First-principles data

According to r²SCAN+rVV10, the removal of one surface atom as SiCl(g) on H-terminated Si(110) surface, one H atop each top Si atom, after Cl substitution of 2.4 H nm⁻² (surface area of 1.25 nm² per cell) (remark: not checked against measurements; an upper bound) has a lowest-energy removal cost among the sites examined, any ligands taken off the surface of 5.72 eV.